With GW (G₀W₀@LDA), we obtain for CuAu-ordered AlGaAs2 a theoretical band gap of 1.3 eV. With PBE, we obtain for a 2D slab of AlNbAs2Br2 a theoretical band gap of 0.5 eV.